First-principles data

[r2SCAN] Cu4 Hf3 Si2 [P-62m], anion: Si: energy change on hydrolysis to give SiH4 = -1.92 eV per H₂O
[r2SCAN] Co3 Si1 [P63/mmc], anion: Si: energy change on hydrolysis to give SiH4 = -0.79 eV per H₂O